the study of doping limits (r2SCAN, against HSE06's band edges) predicts that Ba2 Bi1 Ga11 O20 (space group No. 8) has an n-type doping limit below the CBM of 1.42 eV.
HSE06 predicts that CaLaMnNbO6 (space group Pc) has a computed minimum direct band gap of 3.30 eV and a computed Eg^SOC of 3.27 eV.